DFT results

tetragonal VTe (space group P4/nmm) | r²SCAN+rVV10 | ΔEf -0.33 eV per atom
monoclinic NdSb3Se6 (space group P2_1/m), sodium-for-neodymium substitution | the study of a defect in HSE06 (with r²SCAN+rVV10's lattice and size correction) (remark: 4f levels left out) | EA − E_VBM of the defect (HSE06) 0.21 eV | HSE06-calculated depth ΔE of the deepest defect level from the closer of Ec and Ev 0.21 eV
trigonal La8Ti8Sb7PO48 (space group P312) | HSE06 | atomic volume 13.3 Å^3/atom
triclinic Ba15MoP48 (space group P1) | r²SCAN+rVV10 | ρ 3.83 g cm⁻³ | energy relative to the most stable decomposition products 78 meV/atom | E_coh 4.02 eV per atom
orthorhombic SrSCl (space group Immm) | r²SCAN+U ΔSCF, scaled to measurement | est. first 4f-to-5d transition energy of Ce(III) in absorption 2.77 eV
HgZn3Te4 (space group P-43m) | HSE06 | calculated lowest direct bandgap 1.60 eV | calculated band gap in the presence of spin-orbit coupling 1.29 eV
triclinic GeVO(PO4) (space group P-1) | HSE06 | calculated bandgap 3.01 eV
rhombohedral Nd2Fe4Co13 (space group R3m) | r²SCAN | shear modulus G 51 GPa | elastic modulus 136 GPa
stannite Cu2ZnSiTe4 (space group I-42m) | HSE06 | calculated bandgap 1.04 eV [experimental value: band gap 1.47 eV (tetragonal)]
CaMg4Au2 (space group P42/mnm), interstitial Be | r²SCAN | Eb of one added Be atom -1.39 eV | partial atomic volume of a single added Be atom 3.1 Å3 | Be-induced change in net cell magnetic moment (one atom added) 0.00 Bohr magnetons
tetragonal Mg2FeIr5B2(110) slab (space group P4/mbm) | RPBE | E_ads(H) from RPBE -0.76 eV | E_ads(O) from RPBE -0.42 eV | hydrogen adsorption energy minus oxygen adsorption energy calculated with the RPBE functional -0.33 eV
triclinic AuGa24B7N32 (space group P1) | r²SCAN | bulk modulus B 197 GPa